Calculated properties

Formula & Case & Theory & Remark & Result \\
\hline
clean W(110) surface & reaction Hf(NMe2)4 → Hf(NMe2)3* + NMe2* (Hf(NMe2)4 = tetrakis(dimethylamido)hafnium) at a full inhibitor layer of butanal (bound by butanal → C4H7O* + ½ H2; 4.0 per nm²), 1.48 nm² cell & r²SCAN+rVV10 & not checked against measurements; a higher saddle may lie on the way; the inhibitors move aside, over an unknown barrier & transition-state energy (relative to the separated reactants) 2.38 eV; activation barrier (from the adsorbed state) 3.10 eV; shift of the transition-state energy by the inhibitor (inhibited less uninhibited surface, each at its best site) 5.97 eV \\
bare Ru(0001) & reaction [C2H3O2]* + HfCp2Cl2 → Cl* + [C2H3O2]Hf(C5H5)2Cl* (HfCp2Cl2 = dichlorobis(cyclopentadienyl)hafnium) at a full inhibitor layer of acetic acid (bound by AcOH → C2H3O2* + ½ H2; 7.6 per nm²), 1.57 nm² cell & optB88-vdW//r²SCAN+rVV10 & not checked against measurements; from a constrained structure, not a true saddle & transition-state energy (relative to the separated reactants) 3.41 eV; activation barrier (from the adsorbed state) 4.01 eV \\
clean Mo(110) surface & reaction [C4H10N]* + MoO2Cl2 → Cl* + [C4H10N]MoO2Cl* at a full inhibitor layer of butylamine (bound by BuNH2 → C4H10N* + ½ H2; 5.9 per nm²), less one molecule per cell,, 1.54 nm² cell & r²SCAN+rVV10 & not checked against measurements; the top may be a constrained point on the way into the layer & transition-state energy (relative to the separated reactants) -0.42 eV \\
a-SiO2 with a surface OH coverage of 4.1 per nm² & reaction O-H* + MoCl5 → O-MoCl4* + HCl at a full inhibitor layer of tris(dimethylamino)(methyl)silane (bound by SiMe(NMe2)3 + H* → SiC5H15N2* + C2H7N; 1.4 per nm²), less one molecule per cell,, 1.45 nm² cell & optB88-vdW//r²SCAN+rVV10 & not checked against measurements; one patch of a glass that a learned potential made; the slab has a lower form & transition-state energy (relative to the separated reactants) -0.73 eV; activation barrier (from the adsorbed state) 0.73 eV; shift of the transition-state energy by the inhibitor (inhibited less uninhibited surface, each at its best site) -0.11 eV; reaction energy (from the separated reactants to the adsorbed products) -0.93 eV; reaction energy (from the separated reactants to the separated products) -0.53 eV \\